Computed values

| Crystal | Symmetry | Case | Method | Result |
|---|---|---|---|---|
| V2Ni3O8 | P4_332 | ion: Cu, by: interstitial, directions: 1 | r2SCAN+U (on a learned potential's structures, which DFT didn't relax again where its forces were small, with any size correction from that potential's own relaxations) | copper interstitial migration energy along the most favorable pathway 2.83 eV |
| Zr3CdB4 | P-6m2 | - | DFT (r2SCAN) | volume per atom 13 Å³/atom |